DFT results

We ran HSE06-D3(BJ)//r²SCAN+rVV10 on the reaction [C4H12NSi]* + RuCpEt(CO)2 → [C4H12NSi]Ru(C5H5)Et(CO)* + CO (RuCpEt(CO)2 = dicarbonyl(cyclopentadienyl)(ethyl)ruthenium) at a full inhibitor layer of bis(dimethylamino)dimethylsilane (bound by SiMe2(NMe2)2 + H* → SiC4H12N* + C2H7N; 0.7 per nm²) on methylated amorphous SiO2 (a model of SiOCH), with 2.8 Si-CH3 and 1.4 OH per nm² (1.45 nm² cell) (remark: not checked against measurements; from a constrained structure, not a true saddle; one patch of a glass that a learned potential made; the slab may have a lower form) and found that its TS energy relative to separated reactants is 1.96 eV and its activation barrier relative to the adsorbed state is 2.69 eV.